DFT results

crystal, space group, functional, electron effective mass [electron masses]
CaZn2S2Te, Imm2, r²SCAN+D3(BJ), 0.23